First-principles data

Within CAM-B3LYP, chalcopyrite CuInS2 (I-42d) (on the r2SCAN structure) is found to have a theoretical band gap of 3.80 eV. When it is measured, the band gap is 1.5 eV (chalcopyrite, 298 K).

Ti2Na2As2O (I4/mmm) was studied in HSEsol, where its theoretical band gap equals 0.41 eV.